Simulation summary

According to DFT-LDA, a 2D sheet of MoS2 (two layers, turned 180°, S over S) has an electron affinity of 4.23 eV.
According to SCAN, a 2D sheet of WSeTe (two layers, turned 180°, Te over Se) (remark: doubtful) has an electron affinity of 4.65 eV.
At the HSE06 hybrid DFT level, a 2D sheet of Bi2Te3 (two layers, turned 180°, Te over Te) shows an electron affinity of 4.21 eV.
According to GGA-PBEsol, a 2D sheet of PbBr2 (two layers, parallel, Br over Br) has an electron affinity of 4.31 eV.
At the HSE06 hybrid DFT level, a 2D sheet of BiSbSTe2 (two layers, turned 180°, Te over Te) (remark: doubtful) shows an electron affinity of 5.49 eV.
According to PW91, a 2D sheet of Al2SeS (two layers, parallel, Se over S) (remark: doubtful) has an electron affinity of 4.18 eV.
According to HSE06+D3(BJ), a sheet of SnS2 (two layers, parallel, S over S) has an electron affinity of 4.99 eV.
At the PBE+D3(BJ) level, a 2D sheet of CdF2 (two layers, parallel, F over a deeper F) shows an electron affinity of 5.36 eV.